hybrid DFT (HSE06) run on InMg8 (I4/mmm, #139), B_{i}^× center, 27-atom cell finished: DOS within ~0.4 eV of E_F = 0.306 states/eV per atom
DFT-PBEsol run on AlPt2Y (P6_3/mmc, #194), (10-10)-oriented surface, 3.7 Å film finished: surface energy per unit area = 2.0 J m-2
DFT (r2SCAN) run on cupric molybdate-III (P-1, #2), (010)-oriented surface, 4.8 Å film (remark: not the ground state; doubtful: two programs disagree under PBEsol) finished: maximum local spin moment = 0.684 Bohr magnetons
hybrid DFT (HSE06) run on ordered In0.5Ga0.5P0.5Sb0.5 (Cm, #8), Pb_{In} center (next to 1 P and 3 Sb), 1 in 9 finished: calculated largest spacing between adjacent energy levels near the Fermi level = 0.301 eV, calculated energy of the lowest unoccupied state relative to the highest occupied state = 0.000 eV
optB88-vdW run on TaHfS3Se (Pm, #6), 2D sheet, 1 layer (remark: doubtful) finished: work function φ = 5.4 eV
r²SCAN+SOC run on C40 titanium disilicide finished: DOS within ~0.4 eV of E_F = 0.393 states/eV per atom
DFT-PBEsol run on Au5Hf (C2/m, #12), (100)-oriented surface, 13.2 Å film finished: DOS within ~0.2 eV of E_F = 0.478 states/eV per atom
MS1 run on Pd4Ni (I4/mmm) finished: DOS within ~0.2 eV of E_F = 1.033 states/eV per atom, spin polarisation in the vicinity of the Fermi level = -50.40 %, maximum local spin moment = 1.162 Bohr magnetons